First-principles data

Compound & Space group & Case & Theory & Remark & Result \\
\hline
As2Se3 & C2/m & Pd on As's site, on the 4i site with 3 Se neighbours at a mean 2.47 Å & DD-RSH-CAM & a charge may not be stable; this method missed its lab check & lower limit of the stable charge states -3 e \\
gas-phase conversion of MoOF4 to MoO(OOH)F3 via protonolysis by H2O2 with release of HF & - & - & CCSD(T)//ωB97X-D3(BJ) & the same calculation in ωB97M-V missed its lab check on transition metals' reaction enthalpies & enthalpy change from reactants to products at 298 K -3.6 kJ/mol \\
Mo3Si & Pm-3n & Ar trapped at a vacancy of Mo, Ar next to 10 Mo and 4 Si, including the vacancy's formation, Ar taken from Ar gas, removed Mo referred to the pure element & RPBE on rescaled r²SCAN geometries & not checked against measurements & solution energy E_sol excluding zero-point energy 9.02 eV; solution energy including r2SCAN zero-point energy 9.06 eV \\
α-cristobalite SiO2(101) with 4.9 single silanols per nm² & - & Al atom (in C4H10AlO3; bonded to O and C, and to 2 O of the surface) of the adsorbed product of the step O-AlEt2* + O3 → O-AlEt(OOOEt)* (earlier: AlEt3 monomer binds at O-H and loses Et as C2H6), coverage 0.61 per nm² & HSE06 ΔSCF on r²SCAN+rVV10 geometries & its lab check passed, but had no case like this; its calibration, in a metal, may not carry over; the product may have lower forms & binding energy E_b of the aluminum 2p3/2 level with respect to the vacuum level of the surface without adsorbates (calibrated to one measured line) 79.44 eV \\
3-atom Re nucleus on a substrate-free MoS2 monolayer with one S vacancy for every 16 top S sites & - & lowest total energy among the structures sampled, no cluster-surface reaction & GGA-PBEsol & the same calculation in r2SCAN+rVV10 missed its lab check; each separated part has a vacancy of its own; rests on an intact structure that is metastable against reacting with the surface; the flat form isn't level & E_b/n relative to isolated adatoms (positive = attractive) 0.45 eV; ΔE for detaching one adatom to infinite separation on the surface 0.69 eV \\
layered hexagonal (held flat) ZnO with Ca on 25% of the cation sites & - & clamped to the wurtzite phase's (0001) plane at +2% biaxial strain, one quasi-random Zn36Ca12O48 cell & r²SCAN+rVV10 & the same calculation in HSE06 missed its lab check & calculated VBM–CBM gap (counting any defect levels) 2.1 eV \\
RhAl & #221 & Ag_Al, Δμ_i ≤ 0 and vacancy E_f ≥ 0 as the only bounds on the rich limits, no limits from other compounds & optB86b-vdW on r²SCAN geometries & not checked against measurements & heat of solution of bulk silver at the Rh-rich limit 0.16 eV; heat of solution of bulk silver at the Al-rich limit 1.89 eV \\
CuAu-I ordered InGaAs2 & - & C_As-C_As complex, atomically ordered alloy, global-minimum geometry for each charge state q & HSE & the pair may not be bound; not checked against measurements & V_rel (q = -2, E_F = VBM) -58.3 Å^3; relaxation volume in charge state -2 with the Fermi level at the conduction band minimum -91.6 Å^3; dE_f/dε_∥ ((001) biaxial strain, tension positive, charge state -2, E_F = E_VBM) 320 meV/%; minimum strain derivative of the defect formation energy over orientations, uniaxial tension along [100] of the tetragonal cell, charge state -2, Fermi level at the VBM 145 meV/%; maximum strain derivative of the defect formation energy over orientations, uniaxial tension along [100] of the tetragonal cell, charge state -2, Fermi level at the VBM 167 meV/% \\
(10-10) face of GaN whose topmost Ga atoms each carry one NH2 and whose topmost N atoms each carry one H & - & band of the Ga-N stretch of NH2 bonded to Ga (mixed with the antisymmetric Ga-N stretch of NH bonded to three Ga; 6 modes per cell), in-plane cell area of 1.0 nm² & GGA-PBEsol & - & harmonic vibrational frequency (intensity-weighted average) 596 cm⁻¹ \\
β-Si3N4(0001) with 6.0 NH2/nm² and 6.0 NH/nm² & - & band of the antisymmetric Si-N stretch of NH bonded to two Si (mixed with the bend of NH bonded to two Si; 9 modes per cell), in-plane cell area of 1.5 nm² & rev-vdW-DF2 & such values missed their lab check in r2SCAN+rVV10 & harmonic vibrational frequency (intensity-weighted average) 931 cm⁻¹ \\
amorphous phase of In-Ga-Zn-O with 2:3:1 cation stoichiometry & - & Ga atom (bonded to 4 O; 2.47 Å from the defect) at an O vacancy holding two H (charge +2; as one H on metal and a hydroxyl; the missing O was bonded to 1 In and 2 Ga; nearest metals Ga at 1.8 Å, In at 2.2 Å, Ga at 2.5 Å, Ga at 3.4 Å and Ga at 3.8 Å) & r²SCAN & such values missed their lab check; a learned potential made the glass & nuclear quadrupole coupling constant C_Q of ⁷¹Ga 24.6 MHz; EFG asymmetry parameter η 0.43 \\
substitutional Al on the W site next to Se vacancy in freestanding 2H-WSe2 monolayer & - & - & r²SCAN+rVV10 + SOC & such values missed their lab check & (0/+) thermodynamic transition level above the valence band edge -0.15 eV; (0/+) thermodynamic transition level below the conduction band edge 1.57 eV; absolute (+1/0) transition level (vacuum level = 0) -5.24 eV; (-/0) thermodynamic transition level above the valence band edge 0.71 eV; (-/0) thermodynamic transition level below the conduction band edge 0.70 eV; absolute (0/-1) transition level (vacuum level = 0) -4.38 eV \\
aqueous oxidation of the Si-H bond of SiH2(CH3)-H (a cluster model of hydrogen-rich SiC or SiCO) by peracetic acid & - & with 3 extra water molecules treated explicitly, 1 mol L⁻¹ etchant, oxidation via a multistep mechanism & DLPNO-CCSD(T)/CBS//B3LYP-D4 plus ωB97M-V/SMD solvation & this method missed its lab check & Gibbs free energy of the reactant complex relative to the separated reactants at 25 °C 23.6 kJ/mol; free energy of the Si–O bond-forming transition state TS1 relative to the isolated reactants at 25 °C 134.2 kJ/mol; ΔG(INT) vs. separated reactants (adduct, 25 °C) 124.4 kJ/mol; Gibbs free energy of TS2 (H–O formation, Si–H and O–O cleavage, H transfer) relative to the separated reactants at 25 °C 144.3 kJ/mol; relative Gibbs energy of the post-reaction complex (25 °C, separated reactants as zero) -416.6 kJ/mol \\
the aqueous cleavage of the Si-N bond of Si(OSiH3)2(NH2)-NHSiH3 (a cluster model of silicon oxynitride) by H2F3⁻ & - & 3 further explicit waters, etchant at 1 mol/L, associative path & ωB97M-V/C-PCM//B3LYP-D4 & this method missed its lab check & Gibbs free energy of the reactant complex relative to the separated reactants at 25 °C 38.1 kJ/mol; free energy of the Si–F bond-forming transition state TS1 relative to the isolated reactants at 25 °C 43.9 kJ/mol; relative free energy ΔG of the adduct IM1 at 25 °C (separated reactants taken as zero) -20.0 kJ/mol; ΔG(separated reactants → adduct Int2) at 25 °C 14.2 kJ/mol; Gibbs energy ΔG of transition state 3 (silicon–fluorine bond formation) at 25 °C with respect to the reactants at infinite separation 42.7 kJ/mol; G_rel of the 3rd intermediate (adduct, T = 25 °C, zero at isolated reactants) -44.9 kJ/mol \\
gas-phase addition pathway from MoOCl3 + BCl3 to Mo(BCl2O)Cl4 & - & - & ωB97X-D3(BJ) & - & partial charge on the product's molybdenum atom (Hirshfeld scheme) 0.72 e; partial charge on the product's boron atom (Hirshfeld scheme) 0.21 e \\
product complex of the gas-phase protolysis ReF6 + (CH3)2NNH2 → Re(CH3N(CH3)NH)F5 + HF & - & doublet state & ωB97X-D3(BJ) & - & ΔS(298 K, 1 bar) relative to separated reactants -168.1 J/(mol K); q_Hirshfeld (first reactant fragment) -0.47 e; spin density summed over the first reactant's atoms 0.99 \\